Calculations on an isolated pair of neutral Fe and Ga atoms (lowest electronic state found, head-on collision, by centre-of-mass energy) with scalar-relativistic LDA (remark: not checked against measurements) yield a closest-approach distance at 1000 eV of 0.534 Å and a closest-approach distance at 3000 eV of 0.3803 Å. With scalar-relativistic ωB97M-V, we obtain for an isolated pair of neutral Na and Tl atoms (lowest electronic state found, head-on collision, by centre-of-mass energy) (remark: not checked against measurements) a closest-approach distance at 300 eV of 0.785 Å, a closest-approach distance at 1000 eV of 0.551 Å and a closest-approach distance at 3000 eV of 0.3787 Å. Calculations on an isolated pair of neutral Ru and Ag atoms (lowest electronic state found, head-on collision, by centre-of-mass energy) with scalar-relativistic PBE0 (remark: not checked against measurements) yield a closest-approach distance at 1000 eV of 0.696 Å and a closest-approach distance at 3000 eV of 0.498 Å. With scalar-relativistic r2SCAN, we obtain for a neutral Ga atom interacting with a neutral Se atom in vacuum (head-on impact, CM-frame energies, lowest electronic state obtained) (remark: not checked against measurements) a closest-approach distance at 1000 eV of 0.588 Å and a closest-approach distance at 3000 eV of 0.4093 Å. With scalar-relativistic MP2, we obtain for a neutral Zr atom interacting with a neutral Ru atom in vacuum (head-on impact, CM-frame energies, lowest electronic state obtained) (remark: not checked against measurements) a closest-approach distance at 300 eV of 0.901 Å and a closest-approach distance at 1000 eV of 0.670 Å. Calculations on a neutral N atom interacting with a neutral Br atom in vacuum (head-on impact, CM-frame energies, lowest electronic state obtained) with scalar-relativistic MP2 (remark: not checked against measurements; less sure, as one determinant describes the pair poorly) yield a closest-approach distance at 1000 eV of 0.3987 Å and a closest-approach distance at 3000 eV of 0.2519 Å. Calculations on a neutral K atom interacting with a neutral Mo atom in vacuum (head-on impact, CM-frame energies, lowest electronic state obtained) with scalar-relativistic Hartree-Fock (remark: not checked against measurements) yield a closest-approach distance at 1 eV of 2.653 Å, a closest-approach distance at 3 eV of 2.206 Å, a closest-approach distance at 10 eV of 1.752 Å, a closest-approach distance at 30 eV of 1.408 Å, a closest-approach distance at 100 eV of 1.070 Å and a closest-approach distance at 300 eV of 0.815 Å. With scalar-relativistic MP2, we obtain for a neutral Br atom interacting with a neutral Ta atom in vacuum (head-on impact, CM-frame energies, lowest electronic state obtained) (remark: not checked against measurements; lacks spin-orbit coupling, which matters here; less sure, as one determinant describes the pair poorly) a closest-approach distance at 1 eV of 1.847 Å, a closest-approach distance at 3 eV of 1.779 Å and a closest-approach distance at 10 eV of 1.629 Å. Calculations on a neutral H atom interacting with a neutral Cd atom in vacuum (head-on impact, CM-frame energies, lowest electronic state obtained) with scalar-relativistic Hartree-Fock (remark: not checked against measurements) yield a closest-approach distance at 1000 eV of 0.197 Å and a closest-approach distance at 3000 eV of 0.1056 Å. Calculations on a neutral O atom interacting with a neutral Ta atom in vacuum (head-on impact, CM-frame energies, lowest electronic state obtained) with scalar-relativistic CCSD(T) (remark: not checked against measurements) yield a closest-approach distance at 300 eV of 0.673 Å, a closest-approach distance at 1000 eV of 0.4749 Å and a closest-approach distance at 3000 eV of 0.3233 Å. Calculations on a neutral Mg atom interacting with a neutral Fe atom in vacuum (head-on impact, CM-frame energies, lowest electronic state obtained) with scalar-relativistic ωB97M-V (remark: not checked against measurements) yield a closest-approach distance at 1 eV of 2.100 Å, a closest-approach distance at 3 eV of 1.784 Å, a closest-approach distance at 10 eV of 1.434 Å, a closest-approach distance at 30 eV of 1.145 Å, a closest-approach distance at 100 eV of 0.879 Å and a closest-approach distance at 300 eV of 0.638 Å. Calculations on a neutral F atom interacting with a neutral Ti atom in vacuum (head-on impact, CM-frame energies, lowest electronic state obtained) with scalar-relativistic MP2 (remark: not checked against measurements) yield a closest-approach distance at 1000 eV of 0.3797 Å and a closest-approach distance at 3000 eV of 0.2338 Å.